Rh2O3 (space group R-3c), +1% biaxial strain in the (0001) plane / r2SCAN+D3(BJ) / lowest ω_opt(Γ) (< 0 if imaginary): 201.7 cm⁻¹
Ta2SiGe (space group Pmm2), +1% uniaxial strain along [010] / PET-OMAD-S (machine-learned potential) / lowest ω_opt(Γ) (< 0 if imaginary): 125.2 cm⁻¹
TiBiFe2O6 (space group R3) / MACE-MPA-0 (machine-learned potential) / lowest ω_opt(Γ) (< 0 if imaginary): 103.7 cm⁻¹
Ti₂GaAl (space group Cmmm, no. 65), -0.75% uniaxial strain along [010] / PET-OMat-S (machine-learned potential) / lowest ω_opt(Γ) (< 0 if imaginary): 121.7 cm⁻¹
W₃Al (space group Pm3̄n, no. 223) / EAM (force field) / lowest ω_opt(Γ) (< 0 if imaginary): 125.0 cm⁻¹
Cd₄SSeTe₂ (space group Pm, no. 6), +3% biaxial strain in the (001) plane / DFT-PBEsol / lowest ω_opt(Γ) (< 0 if imaginary): 28.78 cm⁻¹
fluorite HfO₂ / DFT-PBEsol / lowest ω_opt(Γ) (< 0 if imaginary): 248.2 cm⁻¹ / mean electronic dielectric constant ε_∞: 5.314 / static refractive index n(0) averaged over directions: 2.305 / optical anisotropy Δn (n_e − n_o): 0.000; vs experimental value: HfO2 (phase not stated): electronic permittivity = 4 (from refractive index squared), refractive index = 1.95 (infrared)
CsCl-type NiAl, +0.5% biaxial strain in the (001) plane / MACE-MPA-0 (machine-learned potential) / lowest ω_opt(Γ) (< 0 if imaginary): 271.9 cm⁻¹
Hg₂ZnTe₃ (space group C2, no. 5), -2% biaxial strain in the (100) plane / DFT-PBEsol / lowest ω_opt(Γ) (< 0 if imaginary): 29.47 cm⁻¹
half-Heusler ScPdSb (space group F-43m), +0.75% biaxial strain in the (110) plane / DFT-PBE / lowest ω_opt(Γ) (< 0 if imaginary): 162.0 cm⁻¹
CaAl₂Si₂ (space group P3̄m1, no. 164) / DFT-r2SCAN / lowest ω_opt(Γ) (< 0 if imaginary): 127.6 cm⁻¹
Y₂ScInN₄ (space group Cm, no. 8), -2% biaxial strain in the (001) plane / DFT-r2SCAN / lowest ω_opt(Γ) (< 0 if imaginary): 118.6 cm⁻¹ / mean electronic dielectric constant ε_∞: 8.166 / static refractive index n(0) averaged over directions: 2.858
elpasolite Cs2LiYCl6 (space group Fm-3m), -2.4% uniaxial strain along [001], other dimensions held / DFT-PBE / lowest ω_opt(Γ) (< 0 if imaginary): 39.74 cm⁻¹ / mean electronic dielectric constant ε_∞: 2.923 / static refractive index n(0) averaged over directions: 1.710 / optical anisotropy Δn (n_e − n_o): 0.000; vs experimental value: unstrained Cs2LiYCl6 (Fm-3m): refractive index = 1.81 (at 305 nm)
LiC (space group Immm, no. 71), +3% biaxial strain in the (001) plane / DFT-PBEsol / lowest ω_opt(Γ) (< 0 if imaginary): 290.6 cm⁻¹
CuBr2 (space group P-3m1) / vdW-DF2 / lowest ω_opt(Γ) (< 0 if imaginary): 47.22 cm⁻¹
antiperovskite La₃InN, at 1 GPa / DFT (LDA) / lowest ω_opt(Γ) (< 0 if imaginary): 82.30 cm⁻¹
CuZr2 (space group I4/mmm) / DFT-PBE / lowest ω_opt(Γ) (< 0 if imaginary): 128.0 cm⁻¹
La2ScAlO6 (space group P4/mmm) / DFT-PBEsol / lowest ω_opt(Γ) (< 0 if imaginary): -130.2 cm⁻¹
SnSe (space group P6₃/mmc, no. 194) / DFT-PBE / lowest ω_opt(Γ) (< 0 if imaginary): -68.08 cm⁻¹
InSbPAs (space group Pmm2, no. 25) / DFT-PBE (remark: doubtful: it relaxed to a cell whose proportions differ from the given one's by over 8%) / lowest ω_opt(Γ) (< 0 if imaginary): 59.34 cm⁻¹
α-GeTe (space group R3m), at 1.5 GPa / MACE-MPA-0 (machine-learned potential) / lowest ω_opt(Γ) (< 0 if imaginary): 93.16 cm⁻¹
SnGe (space group C2/m, no. 12), +0.75% biaxial strain in the (001) plane / GFN1-xTB (tight binding) / lowest ω_opt(Γ) (< 0 if imaginary): 10.04 cm⁻¹
Ge2Si (space group C2/m), +1% biaxial strain in the (001) plane, other dimensions held / DFT-PBEsol / lowest ω_opt(Γ) (< 0 if imaginary): 83.98 cm⁻¹
TaSbO5 (space group I4mm) / optB88-vdW / lowest ω_opt(Γ) (< 0 if imaginary): -163.5 cm⁻¹
FeVO₄ (space group Cmmm, no. 65) / MACE-MPA-0 (machine-learned potential) / lowest ω_opt(Γ) (< 0 if imaginary): -259.3 cm⁻¹
Sr (space group P6₃/mmc, no. 194) / DFT-PBEsol / lowest ω_opt(Γ) (< 0 if imaginary): 29.05 cm⁻¹
Hf6BSnSi (space group P-6) / PET-OMat-S (machine-learned potential) / lowest ω_opt(Γ) (< 0 if imaginary): 86.04 cm⁻¹
Mg₂CdHg₂Se₅ (space group I4̄m2, no. 119) / DFT (LDA) / lowest ω_opt(Γ) (< 0 if imaginary): 22.41 cm⁻¹
NbW₃ (space group Pm3̄m, no. 221) / DFT-PBEsol / lowest ω_opt(Γ) (< 0 if imaginary): 102.7 cm⁻¹
ZrWC (space group Ima2, no. 46) / PET-OMAD-S (machine-learned potential) / lowest ω_opt(Γ) (< 0 if imaginary): 136.6 cm⁻¹
MgGeSi₂O₇ (space group C2, no. 5) / rigid-ion Morse (force field) / lowest ω_opt(Γ) (< 0 if imaginary): 32.97 cm⁻¹
ZrSnO₄ (space group I4̄m2, no. 119) / DFT-PBEsol / lowest ω_opt(Γ) (< 0 if imaginary): 138.5 cm⁻¹ / mean electronic dielectric constant ε_∞: 4.287 / static refractive index n(0) averaged over directions: 2.070 / optical anisotropy Δn (n_e − n_o): 0.010